When a slab cut parallel to the (010) plane of La3RuSn (about 7 Å thick, orientation given in the ordered crystal's axes, with cerium in place of the outermost lanthanum) is calculated with DFT (PBEsol), the magnetic moment is 0.12 μB per atom.